Computed values

When L12 AlPt3 (ε_biax = +0.8% in the (110) plane) is calculated with GGA-PBEsol, the lowest ω_opt(Γ) (< 0 if imaginary) is 96.09 cm⁻¹.

We ran PET-OMAD-S+D3(BJ) (machine-learned potential) on BaCaO6SrW (space group F-43m) and found that its average volume per atom is 14 A^3/atom.

We ran HSE on zinc monosulfide (space group P3m1) (-1.5% (10-10) biaxial strain, out-of-plane dimension fixed) and found that its lowest ω_opt(Γ) (< 0 if imaginary) is 32.84 cm⁻¹.

When cubic BAs (space group F-43m) (+3.6% shear strain between [110] and [001]) is calculated with r²SCAN, the strain-induced change in total energy is 8.730 meV per atom and the shearing stress (τ) is 5.663 GPa.

When Si2Ta2TiZr (space group Cm) is calculated with HSE, the calculated electronic band gap is 0.0 eV.

We ran M08-HX on platinous sulfide (space group P42/mmc) and found that its calculated electronic band gap is 4.2 eV. Measurements on it find an optical gap of 0.8 eV (300 K, direct).

When AgPdSc (space group Cmcm) (applied [010]–[100] shear of +4.5%) is calculated with BLYP, the electronic density of states near the Fermi level (within about 0.2 eV) is 0.534 states/eV per atom, the strain-induced change in total energy is 5.557 meV per atom and the shearing stress (τ) is 2.117 GPa.

We ran HSE on AsBe4Na4P3 (space group I4mm) and found that its calculated electronic band gap is 2.2 eV.

We ran r²SCAN on GaHg3Sr (space group I4mm) and found that its average volume per atom is 25 A^3/atom.

We ran r2SCAN+D4 on CaMg2P2O8 (space group R-3) (remark: without LO-TO splitting) and found that its highest phonon wavenumber at q = 0 (without LO–TO splitting) is 1197 cm⁻¹.

We ran vdW-DF2 on Au3SF2 (space group Immm) (+0.8% uniaxial strain along [100]) and found that its calculated electronic band gap is 0.0 eV.

When AsBa4BiO8 (space group Cmmm) (uniaxial [100] strain of +1.5%) is calculated with HSE (remark: without LO-TO splitting), the highest phonon wavenumber at q = 0 (without LO–TO splitting) is 680 cm⁻¹.